DFT results

According to DFT-PBEsol, AuCu₂Al (space group Pmmm, #47) has a theoretical band gap of 0.00 eV.